Simulation summary

At the r2SCAN+D3(BJ) level, the (10-10) surface of alpha-UO3 in P-3m1 (13.0 Å film) shows an ionization energy of 7.7 eV.
At the r2SCAN+D4 level, the (110) B4CO4 surface in I-4, #82 (16.1 Å thick film) shows an ionization energy of 7.2 eV.
At the HSE06 level, a thin (100)-oriented layer of Pb2SnS3 (≈8-Å-thick layer, film plane {110} in the underlying cubic frame) shows an ionization energy of 4.8 eV.
According to PBEsol, a two-dimensional structure of HfTiPt2Se8 in C2, #5 (1L) (remark: doubtful: the result may have an error that comes from the set-up or the analysis) has an ionization energy of 5.4 eV.
According to r²SCAN, the (10-10) Pb6STe5 surface in P-3m1, #164 (3.9 Å thick film) has an ionization energy of 4.6 eV.
At the r2SCAN+D3(BJ) level, a two-dimensional structure of WSTe in Pmma, #51 (number of layers: 3) shows an ionization energy of 4.9 eV.
At the HSE12+SOC level, the (110) RbAlS2 surface in Ama2, #40 (5.2 Å thick film) shows an ionization energy of 6.0 eV.
According to HSE06, the (110) surface of Tl2RuCl2Br4 in C2/m (17.0 Å film) (remark: doubtful: this k-mesh is coarse for a metal) has an ionization energy of 6.7 eV.
At the HSE06@PBE level, the (100) Pb4S2SeTe surface in C2/m, #12 (7.0 Å thick film) shows an ionization energy of 5.6 eV.
According to HSE06, the (100) surface of InGa4As2Sb3 in I-4m2 (6.4 Å film) has an ionization energy of 4.8 eV.
At the LDA level, the (100) WSi2C3 surface in I-4m2, #119 (4.7 Å thick film) shows an ionization energy of 5.4 eV.
According to HSE06, the (10-11) surface of NaMnCl3 in R-3 (5.4 Å film) has an ionization energy of 6.8 eV.
According to mTASK, the (111) surface of UN2 in Fm-3m (12.1 Å film) has an ionization energy of 5.1 eV.
According to HSE06, the (010) Pb5SSe3Te surface in Cm, #8 (4.3 Å thick film) has an ionization energy of 5.1 eV.
At the PBEsol level, the (010) Y3Sc2InN6 surface in Cmmm, #65 (7.1 Å thick film) shows an ionization energy of 3.4 eV.
According to PBEsol, the (010) surface of Be2ZnSe3 in Cc (16.9 Å film) has an ionization energy of 5.8 eV.
At the GAM level, the (100) HgP2 surface in Pna21, #33 (14.7 Å thick film) shows an ionization energy of 4.7 eV.
At the HISS+SOC level, the (100) CsRbH2Cl4 surface in I422, #97 (10.7 Å thick film) shows an ionization energy of 8.2 eV.
According to r2SCAN+rVV10, the (001) surface of orthorhombic CsO4I in Pnma (21.6 Å film) has an ionization energy of 7.6 eV.
According to r2SCAN+SOC, the (11-20) Rb2LiAlF6 surface in P-3m1, #164 (11.7 Å thick film) has an ionization energy of 7.6 eV.
According to PBEsol, the (11-20) Mg2BiN surface in R-3m, #166 (6.6 Å thick film) has an ionization energy of 3.8 eV.
At the r²SCAN level, the (11-20) surface of Ba2Ag2AsSb in P-6m2 (9.4 Å film) shows an ionization energy of 3.6 eV.
According to HSE06, the (110) SrSnS2 surface in P21/m, #11 (8.8 Å thick film) has an ionization energy of 3.9 eV.
According to HISS+SOC, the (001) YAgS2 surface in C2/m, #12 (12.2 Å thick film) has an ionization energy of 6.3 eV.
According to PBEsol, the (100) surface of Pb4SnSe5 in Immm (4.3 Å film) has an ionization energy of 4.7 eV.
According to r²SCAN, the (11-20) sodium diselenide surface in P63/mmc, #194 (7.0 Å thick film) has an ionization energy of 4.4 eV.
According to PBEsol, the (010) SrHOI surface in Pnma, #62 (6.3 Å thick film) has an ionization energy of 5.2 eV.
At the r²SCAN level, the (11-20) surface of MgS2 in R-3m (7.9 Å film) shows an ionization energy of 5.4 eV.
According to BLYP, the (110) MgZn2Te3 surface in Cmc21, #36 (12.8 Å thick film) has an ionization energy of 5.1 eV.
According to r²SCAN, the (110) AgGaOS surface in P21/c, #14 (9.2 Å thick film) has an ionization energy of 6.0 eV.
At the HSE06 level, the (11-20) LaPdAs surface in P63/mmc, #194 (4.4 Å thick film) (remark: doubtful: this k-mesh is coarse for a metal) shows an ionization energy of 4.3 eV.
According to optB88-vdW, the (010) surface of Mg2HgS3 in Fdd2 (6.1 Å film) has an ionization energy of 6.3 eV.